DFT results

[r2SCAN] β-silicon nitride (P63/m, #176), (C_N + B_Si) complex, q = +2, N site (3 × Si, 1.73 Å): net atomic charge from Bader analysis for one N atom 1.9 Å from the center of the defect = -2.26 e, net atomic charge from Bader analysis for one N atom 2.0 Å from the center of the defect = -2.26 e, net atomic charge from Bader analysis for one N atom 2.2 Å from the center of the defect = -1.79 e, net atomic charge from Bader analysis for one N atom 2.3 Å from the center of the defect = -2.26 e, net atomic charge from Bader analysis for one Si atom 2.5 Å from the center of the defect = 3.01 e, net atomic charge from Bader analysis for one Si atom 2.7 Å from the center of the defect = 3.02 e
[r2SCAN+rVV10] a-SiC:H with 42 at.% H (modeled as Si40C44H60), reaction Si-H + H2O → Si-OH + H2 of one molecule with one Si-H bond, at one 1.48 Å bond picked as typical, with the attacked Si bonded to H at 1.48, C at 1.92, C at 1.93 and C at 2.03 Å, and the leaving H to 1 Si, before the molecule comes (remark: the glass is a bond-switching model): net Bader charge of the silicon atom under attack = 2.59 e, Bader charge on the leaving H atom = -0.66 e
[CCSD(T)//ωB97X-D3(BJ)] the gas-phase dissociative electron attachment e⁻ + InF(NH2)2 → InF(NH2) + NH2⁻ (remark: not checked against measurements): thermodynamic threshold energy at 0 K = 2.30 eV
[ωB97M-V//r2SCAN+rVV10] (01-12) InF3 surface, ligand transfer F* + BCl3 → Cl* + BFCl2, which hands Cl to a top In atom (originally bonded to 6 F; already with 1 Cl in place of as many F), lateral cell area of 1.17 nm² (remark: not checked against measurements): pre-reaction adsorption energy, negative for a bound state = -1.28 eV, net reaction energy including product desorption, relative to the separated reactants = -0.61 eV, ΔE from separated reactants to adsorbed products, prior to desorption = -2.06 eV, E_des of the gaseous product = 1.45 eV
[LAK on r2SCAN geometries] low-density a-InGaZnO4 model with ρ = 4.75 g·cm⁻³, In atom (neighbours O at 2.03, 2.07, 2.12, 2.19 and 2.27 Å; nearest metal Zn at 2.98 Å; 4.43 Å from the defect) at interstitial H (charge 0; as H on metal; nearest metals Zn at 1.6 Å, Ga at 3.5 Å, Ga at 4.1 Å, Ga at 4.2 Å and In at 4.4 Å) (remark: a learned potential made the glass; this form is never the stable one in HSE06): s-orbital spin population in the atom's PAW sphere = -0.003 electrons, spin-up minus spin-down p occupancy of the atom's PAW sphere = -0.001 electrons, d-projected spin population within the atomic PAW sphere = 0.002 electrons
[r2SCAN+rVV10] adsorbate-free AlN(10-10), reaction Hf(NMe2)4 → Hf(NMe2)3* + NMe2* (dissociative adsorption), 0.93 nm² slab cell: length of the newly formed Hf-N bond in the product = 2.19 Å, length of the newly formed N-Al bond in the product = 2.18 Å
[HSE06] an O vacancy near the interface of Al2O3 on GaN(0001), 2.9 Å into the amorphous Al2O3 from interface 2, the N face, (000-1), of GaN against Al2O3, at a site bonded to 3 Al (remark: one site in one model): net spin magnetic moment in charge state +1 = 1 Bohr magnetons, d(Al–Al), shortest across the vacancy in the +1 charge state = 2.83 Å, maximum Hirshfeld spin moment on a single atom (Al), charge state +1 = 0.33 Bohr magnetons
[r2SCAN ΔSCF on r2SCAN+rVV10 geometries] am-SiO2 with a surface concentration of 4.1 Si-CH3 moieties per nm², surface O atom (bonded to Si, and to Zr of the adsorbate; 0.5 Å below the adsorbate-free surface's top heavy atom) beside reacted ZrCl4 (split into Cl3Zr (on O) and Cl (on Si)), adsorbate coverage of 0.69 per nm² (remark: its lab check passed, but had no case like this; one small patch, and a learned potential made the glass; other products may be lower): O 1s binding energy (referenced to the vacuum level of the adsorbate-free surface, calibrated to one measured line) = 536.64 eV, O 1s BE shift from the substrate signal = -0.70 eV, O 1s XPS shift due to initial-state effects, measured from the substrate's own peak = 0.05 eV, core-hole screening contribution to the O 1s BE shift relative to the substrate signal = -0.75 eV